DFT results

Within DFT (r2SCAN), NbC (Fm-3m) (tensile axis ∥ [110], all other σ_ij = 0) is found to have a Young's modulus (at small strain) of 489 GPa.
Within DFT (r2SCAN), BeCu (Pm-3m) (tensile axis ∥ [111], all other σ_ij = 0) is found to have a Young's modulus (at small strain) of 322 GPa.
Ti5Si3 (P63/mcm) (Mn5Si3-type, uniaxial tension along [2-1-10], other stress components relaxed) was studied in DFT (r2SCAN), where its Young's modulus (at small strain) equals 251 GPa.
Within DFT (r2SCAN), InP (P63mc) (wurtzite structure, in tension along [2-1-10], other stresses relaxed) is found to have a Young's modulus (at small strain) of 93 GPa.